Simulation summary

Q: What does BEEF-vdW give for a neutral P vacancy (next to 4 B) in AlB2P2As (P21) (48-site supercell, all Δμ = 0 relative to the elemental phases) (remark: doubtful: it includes the strain energy of another functional's geometry)?
A: The E_f is 4.63 eV.